DFT results

At the PET-OMat-S (machine-learned potential) level, Ga₂Y₂Ge₂N (space group I4/mmm) (at 2.5 gigapascals) shows a volume of 18 Å3/atom.
At the hybrid DFT (HSE06) level, the silver germanide Ag₈Ge (space group I4/mmm) shows a volume of 18 Å3/atom.
According to rev-vdW-DF2, ordered Zr₀.₇₅Ti₀.₂₅Te₂ (space group R3̄m) (at 1 gigapascals) has a volume of 29 Å3/atom.
At the DFT (r2SCAN) level, intermetallic MnCu₁₄Sn (space group P4/mmm) shows a volume of 12 Å3/atom.
At the SevenNet-0 (machine-learned potential) level, In8As7Sb (space group P-4m2) (+1.2% biaxial strain in the (001) plane) shows a volume of 31 Å3/atom.
At the HSE12 level, Ni5GaP (space group P4/mmm) (+0.8% biaxial strain in the (100) plane) shows a volume of 11 Å3/atom.
According to DFT (r2SCAN), LiCuGa2Se2S2 (space group C2) (remark: doubtful: two programs disagree under PBEsol) has a volume of 21 Å3/atom.
According to rVV10, C₁₀Br₈N₂ (space group P2₁/c) has a volume of 20 Å3/atom.
At the PET-OMat-S (machine-learned potential) level, intermetallic W₃Pb (space group Pm3̄n) shows a volume of 18 Å3/atom.
At the vdW-DF2 level, intermetallic IrPt (space group I4₁/amd) shows a volume of 17 Å3/atom.
According to PET-OMAD-S (machine-learned potential), Pb₅Mg₂S₅Se₂ (space group R3m) has a volume of 24 Å3/atom.
At the rev-vdW-DF2 level, ordered Sb₂AsTe₀.₅S₁.₅ (space group Cm) (uniaxially strained by +0.8% along [010]) shows a volume of 26 Å3/atom.